{"compound": "m-ZrO2", "system": "Zr-site Re, total magnetic moment 1 μB for q = +2 and 2 μB for q = +1", "method": "hybrid DFT (HSE06)", "remark": "such barriers missed their lab check, and real ones can be far lower", "classical e⁻ capture barrier (CCD curve crossing, q_initial = +2) [eV]": 1.25, "Marcus-theory energy barrier to electron capture, initial charge +2 [eV]": 1.32}
{"compound": "zinc-blende SiGe", "space_group": "F-43m", "system": "vacancy of Si next to interstitial F, an ordered alloy, net spin 1 μB at charge 0 and 2 μB at charge -1", "method": "DD-r2SCAN", "remark": "the same atoms are lower as another defect; the spin is unsure; the carrier changes its orbital on the way; from an extrapolated curve; such barriers missed their lab check, and real ones can be far lower", "classical e⁻ capture barrier (CCD curve crossing, q_initial = 0) [eV]": 0.38, "Eb,p (classical, CC diagram, q = -1 before capture) [eV]": 0.44}
{"compound": "β-Si3N4", "system": "Si-site Sc, total magnetic moment 1 μB for q = 0 and 0 μB for q = -1", "method": "HISS", "remark": "from an extrapolated curve; such barriers missed their lab check, and real ones can be far lower", "Eb,p (classical, CC diagram, q = -1 before capture) [eV]": 0.01}
{"compound": "4H-SiC", "space_group": "P63mc, #186", "system": "Si-site S, at a cubic (k) Si lattice site, total spin moment 0 μB in the +2 charge state and 1 μB in the +1 charge state", "method": "HISS", "remark": "the same atoms are lower as another defect; from an extrapolated curve; such barriers missed their lab check, and real ones can be far lower", "classical e⁻ capture barrier (CCD curve crossing, q_initial = +2) [eV]": 0.01, "Marcus-theory energy barrier to electron capture, initial charge +2 [eV]": 0.00, "Marcus-theory energy barrier to hole capture, initial charge +1 [eV]": 0.17}
{"compound": "GaN", "system": "Ga-site Sb, total magnetic moment 1 μB for q = +1 and 0 μB for q = 0", "method": "DD-r2SCAN", "remark": "one vibration describes it poorly; from an extrapolated curve; such barriers missed their lab check, and real ones can be far lower", "Eb,p (classical, CC diagram, q = 0 before capture) [eV]": 1.04}
{"compound": "ZnO", "system": "vacancy–vacancy complex (V_{O}–V_{O}), total magnetic moment 0 μB for q = +2 and 1 μB for q = +1", "method": "hybrid DFT (HSE06)", "remark": "one charge is never the lowest (negative U); such barriers missed their lab check, and real ones can be far lower", "Eb,p (classical, CC diagram, q = +1 before capture) [eV]": 0.20}
{"compound": "monoclinic HfO2", "system": "O-site As, 3-fold Hf-coordinated O site, mean distance 2.08 Å, total magnetic moment 0 μB for q = +5 and 1 μB for q = +4, metastable configuration for q = +4", "method": "hybrid DFT (HSE06)", "remark": "it has rearranged away from the named sites; one charge is never the lowest (negative U); the host also self-traps holes; such barriers missed their lab check, and real ones can be far lower", "Eb,p (classical, CC diagram, q = +4 before capture) [eV]": 0.05}
{"compound": "hexagonal La2O3", "space_group": "P-3m1", "system": "Zn on La's site, net spin 2 μB at charge +1 and 1 μB at charge 0", "method": "DD-r2SCAN", "remark": "the same atoms are lower as another defect; the host also self-traps holes; from an extrapolated curve; such barriers missed their lab check, and real ones can be far lower", "Eb,p (classical, CC diagram, q = 0 before capture) [eV]": 0.00, "Marcus-theory energy barrier to hole capture, initial charge 0 [eV]": 0.00}